bcc sodium, at a pressure of 2 GPa / GGA-PBEsol / electronic density of states near the Fermi level (within about 0.2 eV): 0.414 states/eV per atom / average Fermi velocity: 11.09 10⁵ m/s / free-carrier plasma energy averaged over all directions: 6.557 eV / ⟨ρλ⟩ (orientational average): 12.34 10⁻¹⁶ Ω m² [observed: Na (Im-3m) at ambient pressure: plasma energy 5.91 eV (from optical plasma edge, core polarisation neglected)]
CdO in Fm-3m / WC (remark: doubtful) / electronic density of states near the Fermi level (within about 0.2 eV): 0.045 states/eV per atom
hcp lanthanum, at a pressure of 8 GPa / r²SCAN (remark: doubtful) / electronic density of states near the Fermi level (within about 0.2 eV): 1.387 states/eV per atom
rock salt titanium nitride in Fm-3m, at a pressure of 3 GPa / GGA-PBEsol / electronic density of states near the Fermi level (within about 0.2 eV): 0.398 states/eV per atom / average Fermi velocity: 7.383 10⁵ m/s / free-carrier plasma energy averaged over all directions: 7.980 eV / ⟨ρλ⟩ (orientational average): 5.923 10⁻¹⁶ Ω m² [observed: TiN (Fm-3m) at ambient pressure: plasma energy 7 eV]
L12 TaIr3 in Pm-3m / GGA-PBEsol / electronic density of states near the Fermi level (within about 0.2 eV): 0.363 states/eV per atom / average Fermi velocity: 6.155 10⁵ m/s / G_Hill: 228.0 GPa / E_VRH: 564.1 GPa / c11: 584.3 GPa / c12: 244.0 GPa
fcc copper, at a pressure of 12 GPa / GGA-PBEsol / electronic density of states near the Fermi level (within about 0.2 eV): 0.287 states/eV per atom / average Fermi velocity: 11.06 10⁵ m/s / free-carrier plasma energy averaged over all directions: 9.348 eV / ⟨ρλ⟩ (orientational average): 6.258 10⁻¹⁶ Ω m² [observed: Cu (Fm-3m) at ambient pressure: plasma energy 9.04 eV (unscreened Drude value)]
Nb2CIn MAX phase in P6_3/mmc / GGA-PBE / electronic density of states near the Fermi level (within about 0.2 eV): 0.449 states/eV per atom
Hf2TiC2N in P-3m1 / GGA-PBE / electronic density of states near the Fermi level (within about 0.2 eV): 0.183 states/eV per atom